* the Σ99 (557)[1-10] symmetric tilt grain boundary in rock-salt MgO: r2SCAN largest interstitial void radius, measured to the nearest nucleus 2.04 Å
* ruthenium aluminide (Pm-3m), free-standing 0.42 nm thick (110) film, 2-monolayer film, J ∥ [1-10], 300 K: PBEsol on rescaled r2SCAN geometries (remark: not checked against measurements) ballistic Landauer conductance per width 5.92 G₀/nm, Sharvin conductance per unit cross section GSh/A 1.09 ×10¹⁵ S/m², Sharvin conductance per unit area relative to the bulk value 0.795, σ/σ_bulk (same constant τ) 0.655
* the gas-phase protolysis MoCl5 + H2O2 → Mo(OOH)Cl4 + HCl: ωB97X-D3(BJ) r_Mo–O (new bond in product 1) 1.88 Å, MBO(Mo–O) for the new bond in the first product 1.32, Hirshfeld stockholder charge on the first product's molybdenum atom 0.69 e, new H–Cl bond length in the second product 1.28 Å, MBO(H–Cl) for the new bond in the second product 0.99
* Sn in place of one Ni atom in the top plane of the ferromagnetic Ni(111) surface: r2SCAN+rVV10 on rescaled rev-vdW-DF2 geometries (remark: the same calculation in rev-vdW-DF2 missed its lab check on pure metals) substitution energy (Sn taken from solid α-Sn, Ni returned to ferromagnetic solid Ni) -1.50 eV, solute segregation energy (zero at the corresponding site 4.0 Å deep, negative where this site is more stable) -1.66 eV
* Cl-passivated Si(001)-(2×1), reaction SiH3(g) + Cl* → SiH3Cl(g) (abstraction by a radical) at a surface Ge atom next to Si, surface supercell of 2.36 nm²: HSE06-D3(BJ)//r2SCAN+rVV10 (remark: not checked against measurements) energy change on going from the separated reactants to the separated products -1.00 eV, energy of the adsorbed products relative to the separated reactants, before desorption -1.34 eV, energy required to desorb the gaseous product 0.34 eV
* alpha-quartz SiO2 (P3221), Se on O's site, charge 0: r2SCAN (remark: such values missed their lab check) oxygen 1s initial-state chemical shift in binding energy, referenced to the perfect lattice and averaged over the 2 atoms in the higher-valued of 2 distinct sets lying 3.2 Å from the centre of the defect 0.03 eV, initial-state O 1s ΔBE referenced to the defect-free host (1 atom, distance to defect center 3.3 Å, algebraic minimum over 2 nonequivalent sites at that distance) -0.06 eV, initial-state O 1s core-level binding energy shift relative to the pristine crystal for an atom 3.3 Å from the defect center (higher value of 2 inequivalent site types at that distance) 0.20 eV, O 1s initial-state CLS (binding-energy scale, perfect-crystal reference) of one atom at a distance of 3.8 Å from the defect centre 0.13 eV, O 1s initial-state CLS (binding-energy scale, perfect-crystal reference) of one atom at a distance of 4.9 Å from the defect centre -0.13 eV, O 1s initial-state CLS (binding-energy scale, perfect-crystal reference) of one atom at a distance of 5.3 Å from the defect centre -0.08 eV
* cobalt (Fm-3m), free-standing 0.59 nm diameter [100] nanowire, 9 atoms/cell: PBEsol (remark: a lower magnetic state may have been missed) largest atomic moment, m_max 1.90 μB, lowest signed atom-resolved magnetic moment (positive along the largest moment) 1.51 μB, sum of local magnetic moments per 9-atom cell 16.23 μB
* 4H-SiC (P63mc), Ti on Si's site next to a vacancy of C, 4H polytype, charge +1, spin 1/2, on the hexagonal site of C and the quasi-cubic site of Si, about Cs symmetry, nucleus: C with 4 Si at 1.88 to 1.90 Å, 5.74 Å from the atom with the most spin: HSE06 ¹³C hyperfine A-tensor eigenvalue closest to zero 6.58 MHz, ¹³C hyperfine tensor eigenvalue with the second-largest absolute value 6.61 MHz, largest-magnitude principal component of the carbon-13 HFC tensor 10.3 MHz, core polarisation term of the ¹³C isotropic HFCC -1.11 MHz